orthorhombic BaSi (space group Cmcm); isotropic Eliashberg theory in r²SCAN; T_c (isotropic Migdal–Eliashberg) 0.0 K